Simulation summary

With optB86b-vdW, we obtain for a vdW heterojunction of 1L MgCl2 on 1L SnS2 with antiparallel AbC-BaC stacking order (sites lettered from the bottom, anions in capitals, strained to a common lattice) (remark: not checked against measurements) an E_tot − E_tot(AbC AcB stacking) of 0.34 meV per unit cell, a perpendicular distance between facing atomic planes of neighbouring layers of 3.095 Å, an electrostatic potential jump from the vacuum below to the vacuum above of 110.5 mV, an in-plane rigid-layer mode frequency of 18.8 cm⁻¹ and a layer-breathing mode (LBM) frequency for rigid layers of 38.2 cm⁻¹.
With r2SCAN+rVV10, we obtain for a bilayer of PtSSe (Se-Pt-S from the bottom) on HfS2 with its upper layer shifted 5/12 of the cell's long diagonal from AbC CbA stacking (sites lettered from the bottom, anions in capitals, strained to a common lattice, AbC AcB is at 1/3) (remark: not checked against measurements) an E_tot − E_tot(AbC AcB stacking) of 10.00 meV per unit cell, a perpendicular distance between facing atomic planes of neighbouring layers of 3.174 Å and an electrostatic potential jump from the vacuum below to the vacuum above of -725.5 mV.
Calculations on an antiparallel CdCl2/ZrSe2 heterobilayer (CdCl2 on top) in AbC CbA stacking (sites lettered from the bottom, anions in capitals, strained to a common lattice) with DFT-LDA (remark: not checked against measurements) yield an E_tot − E_tot(AbC AcB stacking) of 55.89 meV per unit cell, a perpendicular distance between facing atomic planes of neighbouring layers of 3.544 Å and an electrostatic potential jump from the vacuum below to the vacuum above of 109.6 mV.